Compound, Symmetry, Functional, Result
Ba(O2)2, C2, DFT-r2SCAN, computed electronic band gap 0.65 eV
K5LiBi2, P63/mmc, r2SCAN+rVV10, average Bader volume per K atom 28.6 Å^3; average Bader volume per Li atom 5.1 Å^3; average Bader volume per Bi atom 91.4 Å^3
Y2NbNi9, P4/mmm, DFT-r2SCAN, E_f -0.21 eV atom⁻¹
Tl3Sr2USe6, C2/m, r2SCAN+rVV10, separation of the two highest valence bands in the VBM spin channel 0.09 eV